Computed values

When the removal of one surface atom as CF4(g) on diamond(100)-(2×1), with one H on each dimer atom, after replacing 7.9 H per nm² by F (1.01 nm² cell) is calculated with HSE06//r²SCAN+rVV10 (remark: not checked against measurements; an upper bound), the energy of removal at the most favourable site found, using surface ligands where any are needed is 8.26 eV.
We ran r²SCAN+rVV10 on the removal of one surface atom as NO(g) on initially bare c-TaN(100), with 10.4 N per nm² each exchanged for 2 O (0.77 nm² supercell) (remark: not checked against measurements; a rebuilt layer, which a real surface needn't reach; an upper bound; r2SCAN+rVV10's magnetism here may be an artefact; the slab may be too thin; the starting surface has a lower form) and found that its energy of removal at the most favourable site found, using surface ligands where any are needed is 9.29 eV.
When the removal of one surface atom as H2O(g) on fluorinated cubic bixbyite Y$_{2}$O$_{3}$(111) (initial bridging F density 3.1 nm⁻²) at an adsorbed HF coverage of 3.1 nm⁻² (1.94 nm² supercell) is calculated with HSE06//r²SCAN+rVV10 (remark: not checked against measurements; a rebuilt layer, which a real surface needn't reach; an upper bound), the energy of removal at the most favourable site found, using surface ligands where any are needed is 1.45 eV.
We ran rev-vdW-DF2//r²SCAN+rVV10 on the removal of one surface atom as H2O(g) on fluorinated m-HfO$_{2}$(001), with 7.6 bridging F per nm², after adsorbing 1.9 HF per nm² (1.05 nm² supercell) (remark: not checked against measurements; an upper bound; the starting surface has a lower form) and found that its energy of removal at the most favourable site found, using surface ligands where any are needed is 1.79 eV.
When the removal of one surface atom as SiF4(g) on α-quartz SiO2(10-10) with 7.6 vicinal silanols per nm², after replacing 5.3 OH per nm² by F (1.31 nm² supercell) is calculated with r²SCAN+rVV10 (remark: not checked against measurements; an upper bound), the energy of removal at the most favourable site found, using surface ligands where any are needed is 5.33 eV.
When the removal of one surface atom as NO(g) on ZrN(100), starting from the clean surface, with 1.2 N per nm² each exchanged for 2 O (0.84 nm² supercell) is calculated with r²SCAN+rVV10 (remark: not checked against measurements; an upper bound), the energy of removal at the most favourable site found, using surface ligands where any are needed is 8.77 eV.
We ran RPBE//r²SCAN+rVV10 on the removal of one surface atom as Ta(g) on tantalum (110) surface, bare before adsorption, with 1.1 × 10¹⁴ O atoms/cm² adsorbed (0.92 nm² supercell) (remark: not checked against measurements; an upper bound) and found that its energy of removal at the most favourable site found, using surface ligands where any are needed is 8.35 eV.
When the removal of one surface atom as H2O(g) on initially clean m-ZrO$_{2}$(001) with 5.6 HF/nm² adsorbed (rearranged structure) (1.07 nm² supercell) is calculated with RPBE//r²SCAN+rVV10 (remark: not checked against measurements; a rebuilt layer, which a real surface needn't reach; an upper bound), the energy of removal at the most favourable site found, using surface ligands where any are needed is 0.59 eV.
We ran HSE06//r²SCAN+rVV10 on the removal of one surface atom as H2O(g) on (0001) surface of hexagonal La$_{2}$O$_{3}$, initially bare, after adsorbing 11.6 HBr per square nanometre (1.20 nm² supercell) (remark: not checked against measurements; a rebuilt layer, which a real surface needn't reach; an upper bound) and found that its energy of removal at the most favourable site found, using surface ligands where any are needed is 0.96 eV.
When the removal of one surface atom as NH3(g) on β-Si$_{3}$N$_{4}$(0001) surface bearing 6.0 OH and 6.0 NH per nm², with 5.3 HCl per nm² adsorbed (1.50 nm² supercell) is calculated with HSE06//r²SCAN+rVV10 (remark: not checked against measurements; a rebuilt layer, which a real surface needn't reach; an upper bound; the starting surface has a lower form), the energy of removal at the most favourable site found, using surface ligands where any are needed is 1.94 eV.
We ran RPBE//r²SCAN+rVV10 on the removal of one surface atom as AuO(g) on initially bare Au(111), after adsorbing 10.3 O per nm² (0.87 nm² cell) (remark: not checked against measurements; a rebuilt layer, which a real surface needn't reach; an upper bound) and found that its energy of removal at the most favourable site found, using surface ligands where any are needed is 3.31 eV.
When the removal of one surface atom as GeH4(g) on initially adsorbate-free p(2×2) buckled-dimer Si$_{0.5}$Ge$_{0.5}$(100), bearing 13.1 adsorbed H atoms per nm² (1.23 nm² supercell) is calculated with rev-vdW-DF2//r²SCAN+rVV10 (remark: not checked against measurements; a rebuilt layer, which a real surface needn't reach; an upper bound; one random arrangement of the alloy), the energy of removal at the most favourable site found, using surface ligands where any are needed is 0.71 eV.
We ran rev-vdW-DF2//r²SCAN+rVV10 on the removal of one surface atom as AlF3(g) on AlN(0001) with a 3/4 ratio of F to top-layer Al, after replacement of 2.0 N per nm² with 3 F per N (1.00 nm² supercell) (remark: not checked against measurements; a rebuilt layer, which a real surface needn't reach; an upper bound; the polar slab has an unscreened field) and found that its energy of removal at the most favourable site found, using surface ligands where any are needed is 3.33 eV.
When the removal of one surface atom as Rh(g) on initially bare Rh(100), after adsorbing 10.5 N per nm² (1.15 nm² cell) is calculated with r²SCAN+rVV10 (remark: not checked against measurements; a rebuilt layer, which a real surface needn't reach; an upper bound; r2SCAN+rVV10's magnetism here may be an artefact), the energy of removal at the most favourable site found, using surface ligands where any are needed is 6.82 eV.
We ran RPBE//r²SCAN+rVV10 on the removal of one surface atom as AlF3(g) on hydroxylated α-Al2O3(1-102), with 4.1 terminal OH and 4.1 bridging OH per nm², after replacing 8.2 OH per nm² by F (1.22 nm² supercell) (remark: not checked against measurements; a rebuilt layer, which a real surface needn't reach; an upper bound; the starting surface has a lower form) and found that its energy of removal at the most favourable site found, using surface ligands where any are needed is 3.70 eV.
We ran rev-vdW-DF2//r²SCAN+rVV10 on the removal of one surface atom as H2S(g) on monolayer MoS$_{2}$ with 1.4 × 10¹⁴ cm⁻² of adsorbed hydrogen (1.40 nm² supercell) (remark: not checked against measurements; an upper bound) and found that its energy of removal at the most favourable site found, using surface ligands where any are needed is 0.24 eV.
We ran r²SCAN+rVV10 on the removal of one surface atom as H2O(g) on fluorinated anatase TiO2(101), with 5.2 terminal F and 5.2 bridging F per nm², after adsorbing 1.7 HF per nm² (1.16 nm² supercell) (remark: not checked against measurements; a rebuilt layer, which a real surface needn't reach; an upper bound) and found that its energy of removal at the most favourable site found, using surface ligands where any are needed is 0.90 eV.
We ran r²SCAN+rVV10 on the removal of one surface atom as TiBr4(g) on tetragonal SrTiO$_{3}$(001) with a TiO$_{2}$ top layer, originally bare, after O-to-Br substitution of 2.5 O per nm² at 2 Br per replaced O (1.21 nm² supercell) (remark: not checked against measurements; a rebuilt layer, which a real surface needn't reach; an upper bound) and found that its energy of removal at the most favourable site found, using surface ligands where any are needed is 5.05 eV.
We ran r²SCAN+rVV10 on the removal of one surface atom as TiF(g) on C54-TiSi$_{2}$(001), restructured from the clean surface, after adsorbing 5.1 F per nm² (1.57 nm² supercell) (remark: not checked against measurements; a rebuilt layer, which a real surface needn't reach; an upper bound) and found that its energy of removal at the most favourable site found, using surface ligands where any are needed is 5.75 eV.
We ran rev-vdW-DF2//r²SCAN+rVV10 on the removal of one surface atom as Ni(g) on originally adsorbate-free NiSi(010) (space group setting Pnma, shortest cell edge b) after an uptake of 10.6 N atoms/nm² (1.13 nm² supercell) (remark: not checked against measurements; a rebuilt layer, which a real surface needn't reach; an upper bound; the starting surface has a lower form) and found that its energy of removal at the most favourable site found, using surface ligands where any are needed is 5.37 eV.
We ran rev-vdW-DF2//r²SCAN+rVV10 on the removal of one surface atom as SiF(g) on F/Si(111), coverage 1.3 F nm⁻², adsorbed on the clean 2×2 adatom/rest-atom reconstruction (1.53 nm² supercell) (remark: not checked against measurements; an upper bound) and found that its energy of removal at the most favourable site found, using surface ligands where any are needed is 4.38 eV.
We ran RPBE//r²SCAN+rVV10 on the removal of one surface atom as PO(g) on InP (110) surface, bare before adsorption, with 0.7 × 10¹⁴ O atoms/cm² adsorbed (1.47 nm² supercell) (remark: not checked against measurements; an upper bound; this coverage is unstable against its neighbours, or a lower structure was missed) and found that its energy of removal at the most favourable site found, using surface ligands where any are needed is 2.57 eV.
When the removal of one surface atom as Ag(g) on silver (100) surface, bare before adsorption, with 3.0 × 10¹⁴ O atoms/cm² adsorbed (1.33 nm² supercell) is calculated with RPBE//r²SCAN+rVV10 (remark: not checked against measurements; an upper bound), the energy of removal at the most favourable site found, using surface ligands where any are needed is 2.27 eV.
When the removal of one surface atom as GeH4(g) on monolayer H-terminated Ge(111) (one H per top Ge atom) after uptake of a further 4.8 H atoms per nm² (1.25 nm² supercell) is calculated with rev-vdW-DF2//r²SCAN+rVV10 (remark: not checked against measurements; a rebuilt layer, which a real surface needn't reach; an upper bound), the energy of removal at the most favourable site found, using surface ligands where any are needed is 1.10 eV.